Computed values

r²SCAN run on non-crystalline InGaZnO4, Ga atom (bonded to 4 O; 2.90 Å from the defect) at an O vacancy holding one H (charge +1; as H on metal; the missing O was bonded to 2 Ga and 1 Zn; nearest metals Ga at 1.8 Å, Zn at 1.8 Å, Ga at 2.9 Å, Zn at 3.8 Å and Ga at 3.9 Å) (remark: such values missed their lab check; a learned potential made the glass) finished: quadrupole coupling C_Q of ⁷¹Ga = 28.7 MHz, field-gradient asymmetry η = 0.74